Simulation summary

Formula; Case; Functional; Remark; Reaction energy of the ligand's uptake [eV]
bare rutile TiO2(110); reaction Ti* + Hhfac(g) → Ti(hfac)* + H* (on O) at a top Ti atom (originally bonded to 5 O), 1.15 nm² cell; RPBE//r²SCAN+rVV10; "not checked against measurements; sensitive to the slab's thickness"; -0.10
MnCl2 (10-14); reaction Mn(NH3)* + NH3(g) → Mn(NH3)2* at a top Mn atom (originally bonded to 5 Cl), 1.58 nm² cell; RPBE//r²SCAN+rVV10; not checked against measurements; -0.32
(-111) crystal plane of beta-phase ZrF4, as a surface; reaction Zr(CH3)3* + F* + CH4(g) → Zr(CH3)4* + HF(g) at a top Zr atom (originally bonded to 6 F), 1.80 nm² cell; ωB97M-V//r²SCAN+rVV10; not checked against measurements; 3.77
HfF4 (100); reaction HfI3* + F* + HI(g) → HfI4* + HF(g) at a top Hf atom (originally bonded to 6 F), 1.52 nm² cell; rev-vdW-DF2//r²SCAN+rVV10; not checked against measurements; 0.92
LaF3 (0001); reaction La* + F* + Hacac(g) → La(acac)* + HF(g) at a top La atom (originally bonded to 9 F), 1.33 nm² cell; r²SCAN+rVV10; not checked against measurements; -0.02
(0001) surface of fluorinated α-Al2O3, 10.2 F atoms/nm²; reaction AlCl2* + F* + HCl(g) → AlCl3* + HF(g) at a top Al atom (originally bonded to 3 F and 3 O), in a rebuilt form of the surface, 1.37 nm² cell; RPBE//r²SCAN+rVV10; "not checked against measurements; a state may be metastable; the starting site has a lower form; the surface has many rebuilt forms, and lower ones may exist"; 0.58
InF3 (01-12); reaction In(NMe2)* + F* + Ga(NMe2)3(g) → In(NMe2)2* + GaF(NMe2)2(g) at a top In atom (originally bonded to 6 F), 1.17 nm² cell; RPBE//r²SCAN+rVV10; not checked against measurements; 0.67
α-AlF3(11-20) surface; reaction Al(acac)2* + F* + Hacac(g) → Al(acac)3* + HF(g) at a top Al atom (originally bonded to 5 F), 1.39 nm² cell; HSE06-D3(BJ)//r²SCAN+rVV10; "not checked against measurements; a state may be metastable"; 0.50
fluorinated β-Ga2O3(010), with 11.6 F per nm²; reaction Ga* + F* + H2O(g) → Ga(OH)* + HF(g) at a top Ga atom (originally bonded to 3 F and 2 O), 1.37 nm² cell; ωB97M-V//r²SCAN+rVV10; "not checked against measurements; the surface is metastable, as it has a lower form"; -0.10
bare CoO(100); reaction Co* + Hacac(g) → Co(acac)* + H* (on O) at a top Co atom (originally bonded to 5 O), 1.42 nm² cell; RPBE//r²SCAN+rVV10; not checked against measurements; 0.03
clean a-HfO2; reaction Hf(acnac)2* + Hacnac(g) → Hf(acnac)3* + H* (on O) (acnac = 4-iminopent-2-en-2-olate) at a top Hf atom (originally bonded to 5 O), 1.19 nm² cell; ωB97M-V//r²SCAN+rVV10; "not checked against measurements; a state may be metastable; crowded by its periodic images; one patch of a glass that a learned potential made"; -1.34
YF3 (010); reaction Y* + F* + HI(g) → YI* + HF(g) at a top Y atom (originally bonded to 8 F), 1.66 nm² cell; RPBE//r²SCAN+rVV10; not checked against measurements; 0.48
fluorine-terminated m-HfO2(-111) with a F surface density of 18.3 nm⁻²; reaction Hf(C2H5)* + F* + C2H6(g) → Hf(C2H5)2* + HF(g) at a top Hf atom (originally bonded to already come out onto the surface, 6.3 Å from its site, and has 6 F), in a rebuilt form of the surface, 1.31 nm² cell; rev-vdW-DF2//r²SCAN+rVV10; "not checked against measurements; the surface has many rebuilt forms, and lower ones may exist; the surface is metastable, as it has a lower form"; 2.45
ZnF2(110); reaction Zn* + F* + C2H6(g) → Zn(C2H5)* + HF(g) at a top Zn atom (originally bonded to 5 F), 1.65 nm² cell; HSE06-D3(BJ)//r²SCAN+rVV10; "not checked against measurements; a state may be metastable"; 2.09
clean rutile SnO2(110) surface; reaction Sn(tfac)2* + Htfac(g) → Sn(tfac)3* + H* (on O) (tfac = trifluoroacetylacetonate) at a top Sn atom (originally bonded to 5 O), 1.29 nm² cell; RPBE//r²SCAN+rVV10; "not checked against measurements; a state may be metastable; crowded by its periodic images; sensitive to the slab's thickness"; 0.84
fluorinated wurtzite ZnO(10-10), with 11.9 F per nm²; reaction Zn* + F* + Hdmae(g) → Zn(dmae)* + HF(g) (dmae = 2-dimethylaminoethoxide) at a top Zn atom (originally bonded to 4 F and 1 O), 1.34 nm² cell; r²SCAN+rVV10; "not checked against measurements; the surface is metastable, as it has a lower form"; -0.98
bare bixbyite-type Y2O3(111); reaction Y(acac)2* + Hacac(g) → Y(acac)3* + H* (on O) at a top Y atom (originally bonded to 5 O), 1.94 nm² cell; RPBE//r²SCAN+rVV10; "not checked against measurements; a state may be metastable"; -0.06
NiCl2 (10-14); reaction Ni* + Cl* + CH3OH(g) → Ni(OCH3)* + HCl(g) at a top Ni atom (originally bonded to 5 Cl), 1.44 nm² cell; RPBE//r²SCAN+rVV10; not checked against measurements; 0.63
non-crystalline HfF4; reaction HfCl* + F* + HCl(g) → HfCl2* + HF(g) at a top Hf atom (originally bonded to 6 F), 1.39 nm² cell; ωB97M-V//r²SCAN+rVV10; "not checked against measurements; one site of one small amorphous model"; 0.23